Computed values

formula & case & method & remark & reaction energy relative to isolated adsorbed species, without coadsorbate interactions [eV] \\
\hline
Cl transfer to the surface (SiH3Cl* → SiH3* + Cl*) on the Si-terminated CoSi2(111) slab with a preadsorbed Co layer of 5.4 atoms nm⁻² & 1.12 nm² cell & r²SCAN+rVV10//rev-vdW-DF2 & not checked against measurements; may include the slab's own magnetism; an adsorbed state may be short-lived; it may split as it lands & -0.62 \\